DFT results

crystal, space group, functional, remark, alloy formation enthalpy from the P4mm parent compounds CdPbO2 and MgPbO2 [meV per atom]
MgCd2Pb3O6, Imm2, rVV10, doubtful: the cell and its end members may not have kept one structure, 18.37